* Ga4AsN3 (space group P-43m): PET-MAD-S 1.6 (machine-learned potential) transverse speed of sound in a polycrystal 3.680 km/s, elastic Debye temperature 506.7 K
* YLu3Ni4Sb4 (space group P-43m): PET-OMat-S (machine-learned potential) transverse speed of sound in a polycrystal 2.672 km/s, elastic Debye temperature 320.7 K